Computed values

At the HSE06 hybrid DFT level, palladium on the titanium site in rutile TiO₂ (charge -1, spin 1/2, about D2h symmetry, nucleus: Ti with 6 O at 1.87 to 2.00 Å, 3.58 Å from the atom with the most spin, mean of 4 alike) (remark: hardly checked against measurements for such a metal) shows an isotropic part of the ⁴⁷Ti hyperfine tensor of 1.58 MHz and a dipolar hyperfine constant T for ⁴⁷Ti (A∥ = a_iso + 2T) of 0.58 MHz.